Q: What does HSE03 give for an atomically thin sheet of TaInPCl (remark: doubtful: the step to a band edge, which was taken from another method's bands, may not hold here)?
A: The computed electronic band gap is 0.00 eV.

Q: What does SevenNet-l3i5 (machine-learned potential) give for Ge7Si3 [R3m]?
A: The Hill-averaged shear modulus GH is 34.03 GPa, the Young's modulus (Voigt–Reuss–Hill average) is 88.08 GPa, the elastic stiffness constant C11 is 121.0 GPa, the elastic stiffness constant C12 is 49.73 GPa, the elastic stiffness constant C13 is 45.56 GPa and the elastic stiffness constant C33 is 118.5 GPa.

Q: What does DFT (PBE) give for cesium mercury arsenide (CsHg4As3) [P4/mmm] (at the lattice parameters of CsCd4As3)?
A: The minimum optical phonon frequency ω_min at the Γ point (imaginary modes negative) is -66.90 cm⁻¹.

Q: What does RPBE+U give for H2CoSeO5 [C2/c]?
A: The net magnetic moment μ is 0.33 μ_B/atom.

Task: estimate the PET-OMAD-S (machine-learned potential) result for W2O3Se3 [Cmmm].
Answer: minimum optical phonon frequency ω_min at the Γ point (imaginary modes negative) -29.21 cm⁻¹

Q: What does DFT-LDA give for PbZnSSe [R3m]?
A: The electron effective mass m* is 0.50 mₑ.

Task: estimate the HSE06@PBE result for calcium tin chloride (CaSnCl4) [P4/nmm] (external pressure of 4 GPa).
Answer: computed electronic band gap 3.57 eV

Q: What does DFT (PBEsol) give for an atomically thin sheet of ordered MoSe0.5Te1.5 (uniaxial ε = +0.5% along the shortest lattice translation) (remark: doubtful)?
A: The ionization potential (IP) is 5.14 eV.

Q: What does MACE-MPA-0 (machine-learned potential) give for intermetallic Li2PbSn [P4/mmm]?
A: The elastic stiffness constant C44 is 20.45 GPa, the Voigt-Reuss-Hill Poisson ratio ν_VRH is 0.300, the polycrystalline longitudinal elastic wave velocity vl is 2.767 km s⁻¹, the shear sound speed (polycrystalline) is 1.479 km s⁻¹ and the θD^el is 176.0 K.

Q: What does WC give for strontium ruthenium tin oxide (Sr2RuSnO6) [P4/mmm] (external pressure of 5 GPa)?
A: The net magnetic moment μ is 0.05 μ_B/atom.

Task: estimate the vdW-DF-cx result for HSbTe3 [R-3].
Answer: atomic volume 26.1 Å3/atom

Q: What does PW91 give for intermetallic RuRhAl2 [P4/mmm] (remark: doubtful: it includes the strain energy of another functional's geometry)?
A: The formation energy per atom is -0.88 eV/atom.